L12 Ni$_{3}$Pd (Pm$\bar{3}$m) by HISS -> elastic stiffness coefficient c$_{44}$ 85.27 GPa, max. atomic spin moment m$_{s}$ 0.984 μ_B, Poisson's ratio (Voigt–Reuss–Hill average) 0.326, v$_{L}$ (polycrystal) 4.633 km/s, polycrystalline transverse sound velocity 2.354 km/s, Debye temperature (elastic) 334.1 K
TiAuNiAl (F$\bar{4}$3m) by PBEsol -> elastic stiffness coefficient c$_{44}$ 63.12 GPa, orientationally averaged unscreened plasma frequency 4.357 eV, bulk resistivity × MFP, directional mean 11.13 10⁻¹⁶ Ω m², Poisson's ratio (Voigt–Reuss–Hill average) 0.427
MgAs$_{2}$ (I4$_{1}$22) by PET-MAD-S 1.6 (machine-learned potential) -> elastic stiffness coefficient c$_{44}$ 22.21 GPa, Poisson's ratio (Voigt–Reuss–Hill average) 0.285
Cd2HgZn3Te6 (P3m1) by PET-OMat-S (machine-learned potential) -> elastic stiffness coefficient c$_{44}$ 14.41 GPa, Poisson's ratio (Voigt–Reuss–Hill average) 0.310, v$_{L}$ (polycrystal) 3.167 km/s, polycrystalline transverse sound velocity 1.663 km/s, Debye temperature (elastic) 172.7 K
NiCu$_{2}$Al (P4/mmm) by PET-OMAD-S (machine-learned potential) -> elastic stiffness coefficient c$_{44}$ 94.54 GPa, Poisson's ratio (Voigt–Reuss–Hill average) 0.315
Zr$_{3}$Nb$_{3}$Ir$_{2}$ (R32) by MACE-MPA-0 (machine-learned potential) -> elastic stiffness coefficient c$_{44}$ 45.97 GPa, Poisson's ratio (Voigt–Reuss–Hill average) 0.402, v$_{L}$ (polycrystal) 4.699 km/s, polycrystalline transverse sound velocity 1.907 km/s, Debye temperature (elastic) 242.7 K
Sn$_{3}$Ge$_{2}$Si$_{3}$ (P3m1) by GFN1-xTB (tight binding) -> elastic stiffness coefficient c$_{44}$ 16.94 GPa, Poisson's ratio (Voigt–Reuss–Hill average) 0.360, theoretical Vickers hardness (H$_{v}$, empirical model) 2.773 GPa, v$_{L}$ (polycrystal) 4.265 km/s, polycrystalline transverse sound velocity 1.994 km/s, Debye temperature (elastic) 224.7 K
Ti$_{5}$WSb$_{2}$ (P$\bar{4}$m2) by PET-OMat-S (machine-learned potential) -> elastic stiffness coefficient c$_{44}$ 35.89 GPa, Poisson's ratio (Voigt–Reuss–Hill average) 0.326
NaRhGa (P4/nmm) by MACE-MPA-0 (machine-learned potential) -> elastic stiffness coefficient c$_{44}$ 8.04 GPa, Poisson's ratio (Voigt–Reuss–Hill average) 0.310
MoRh2Cu (I4/mmm) by MACE-MPA-0 (machine-learned potential) -> elastic stiffness coefficient c$_{44}$ 128.1 GPa, Poisson's ratio (Voigt–Reuss–Hill average) 0.310, v$_{L}$ (polycrystal) 5.919 km/s, polycrystalline transverse sound velocity 3.104 km/s, Debye temperature (elastic) 430.2 K
Sn$_{2}$GeSi (P3m1) by PET-OMAD-S (machine-learned potential) -> elastic stiffness coefficient c$_{44}$ 17.61 GPa, Poisson's ratio (Voigt–Reuss–Hill average) 0.327, theoretical Vickers hardness (H$_{v}$, empirical model) 3.025 GPa, v$_{L}$ (polycrystal) 3.907 km/s, polycrystalline transverse sound velocity 1.983 km/s, Debye temperature (elastic) 219.1 K
Ti$_{3}$NiCu$_{8}$ (P$\bar{3}$m1) by PET-OMat-S (machine-learned potential) -> elastic stiffness coefficient c$_{44}$ 40.27 GPa, Poisson's ratio (Voigt–Reuss–Hill average) 0.403, v$_{L}$ (polycrystal) 4.641 km/s, polycrystalline transverse sound velocity 1.872 km/s, Debye temperature (elastic) 269.0 K
Na$_{2}$HgSiS$_{4}$ (I$\bar{4}$2m) by PBEsol -> elastic stiffness coefficient c$_{44}$ -0.07 GPa
CdIn2GeAs4 (I-42m) by LDA -> elastic stiffness coefficient c$_{44}$ 38.92 GPa, Poisson's ratio (Voigt–Reuss–Hill average) 0.296, v$_{L}$ (polycrystal) 4.203 km/s, polycrystalline transverse sound velocity 2.262 km/s, Debye temperature (elastic) 253.9 K
Sr2PdLiN (P4/mmm) by HSE06 -> elastic stiffness coefficient c$_{44}$ 21.98 GPa, Poisson's ratio (Voigt–Reuss–Hill average) 0.231, v$_{L}$ (polycrystal) 4.428 km/s, polycrystalline transverse sound velocity 2.619 km/s, Debye temperature (elastic) 310.2 K
Y$_{2}$Zr$_{3}$Zn$_{2}$ (R3m) by PBEsol -> elastic stiffness coefficient c$_{44}$ 32.96 GPa, Poisson's ratio (Voigt–Reuss–Hill average) 0.294, v$_{L}$ (polycrystal) 4.552 km/s, polycrystalline transverse sound velocity 2.457 km/s, Debye temperature (elastic) 291.3 K
BeCdSn$_{2}$P$_{4}$ (I$\bar{4}$) by PET-OMAD-S (machine-learned potential) -> elastic stiffness coefficient c$_{44}$ 44.49 GPa, Poisson's ratio (Voigt–Reuss–Hill average) 0.290, v$_{L}$ (polycrystal) 5.007 km/s, polycrystalline transverse sound velocity 2.725 km/s, Debye temperature (elastic) 322.4 K
AgNi2Cu3 (P6/mmm) by EAM (force field) -> elastic stiffness coefficient c$_{44}$ 35.84 GPa, Poisson's ratio (Voigt–Reuss–Hill average) 0.349, v$_{L}$ (polycrystal) 4.860 km/s, polycrystalline transverse sound velocity 2.341 km/s, Debye temperature (elastic) 325.2 K
K2AsOF5 (I4mm) by PBEsol -> elastic stiffness coefficient c$_{44}$ 9.03 GPa, highest Gamma-point phonon wavenumber of the calculated cell 846.2 cm⁻¹, Poisson's ratio (Voigt–Reuss–Hill average) 0.296, v$_{L}$ (polycrystal) 3.166 km/s, polycrystalline transverse sound velocity 1.703 km/s, Debye temperature (elastic) 226.2 K
Mg$_{3}$CdO$_{4}$ (P$\bar{6}$m2) by SevenNet-0 (machine-learned potential) -> elastic stiffness coefficient c$_{44}$ 63.96 GPa, Poisson's ratio (Voigt–Reuss–Hill average) 0.349, v$_{L}$ (polycrystal) 6.390 km/s, polycrystalline transverse sound velocity 3.077 km/s, Debye temperature (elastic) 440.0 K
BaTiNiAs2 (I-4m2) by PBEsol -> elastic stiffness coefficient c$_{44}$ 36.98 GPa, Poisson's ratio (Voigt–Reuss–Hill average) 0.289, v$_{L}$ (polycrystal) 4.314 km/s, polycrystalline transverse sound velocity 2.349 km/s, Debye temperature (elastic) 283.2 K
BeCd$_{2}$S$_{2}$Se (I$\bar{4}$m2) by PET-OMAD-S (machine-learned potential) -> elastic stiffness coefficient c$_{44}$ 16.87 GPa, Poisson's ratio (Voigt–Reuss–Hill average) 0.369, v$_{L}$ (polycrystal) 4.340 km/s, polycrystalline transverse sound velocity 1.980 km/s, Debye temperature (elastic) 238.2 K
Hf$_{3}$NbCN$_{2}$ (I4mm) by MACE-MPA-0 (machine-learned potential) -> elastic stiffness coefficient c$_{44}$ 120.6 GPa, Poisson's ratio (Voigt–Reuss–Hill average) 0.271, v$_{L}$ (polycrystal) 5.814 km/s, polycrystalline transverse sound velocity 3.257 km/s, Debye temperature (elastic) 456.9 K
Ti4MgC2P (P-6m2) by PET-OMat-S (machine-learned potential) -> elastic stiffness coefficient c$_{44}$ 42.45 GPa, Poisson's ratio (Voigt–Reuss–Hill average) 0.266